At the r2SCAN meta-GGA level, Ba₆Ni₂₅S₂₇ (space group Pm-3m) shows a mean Bader charge (Ba) of 1.46 e, a mean Bader charge (Ni) of 0.53 e and a mean Bader charge (S) of -0.82 e.